| Compound | Symmetry | Case | lab value | Method | Remark | Calculated energy gap [eV] |
|---|---|---|---|---|---|---|
| CaZrP₂(112̄0) surface | R3m | thickness t = 5.7 Å | - | HSE | - | 0.49 |
| Ag2Cu | P4/nmm | (001) surface, 11.1 Å film | - | HSE | - | 0.00 |
| Sc₆NiGa₅ | Cmmm | - | - | BEEF-vdW | - | 0.00 |
| Ca3Zn2As4 | C2/m | - | - | HSE | - | 0.00 |
| Rb₃LaCl₆ | C2/m | - | - | GGA-PBEsol | - | 4.86 |
| Zr₂CoNi | P2₁/m | - | - | HSE | - | 0.00 |
| HfZr₃Nb(010) surface | P1̄ | thickness t = 21.0 Å | - | r2SCAN+SOC | - | 0.00 |
| U₂Ni₂In | P4/mbm | - | - | WC | - | 0.00 |
| CaRh₂Ge₂ | I4/mmm | - | - | r2SCAN-L | - | 0.00 |
| WCu₄Al₃(110) surface | P4/mmm | thickness t = 7.8 Å | - | HSE | - | 0.00 |
| tetragonal hafnium oxide(100) surface | - | thickness t = 7.1 Å | bulk HfO2 (phase not stated): band gap 5.8 eV | WC | doubtful: the cells may differ in a second way, such as a distortion that only some of them made, so their differences needn't come from the stated change | 3.77 |
| KScS₂ | R3̄m | - | - | HISS | - | 3.33 |